DFT results

DFT (r2SCAN) gives a (001)-oriented Ca₂ThB₆C₆ surface (Pbam, orthorhombic) an adsorption energy of whole CH4 in r2SCAN of -0.25 eV.